compound	space group	system	functional	result
monoclinic Cu$_{4}$Zn$_{8}$Sn	C2/m	neutral antisite tin on the copper sublattice, 26-atom cell, chemical potentials of the pure elements	GGA-PBEsol	formation energy E$_{f}$ 1.66 eV
Sc3Hf2N4	C2/m	-	GGA-PBEsol	lowest zone-center optical phonon frequency (negative if imaginary) 131.7 cm-1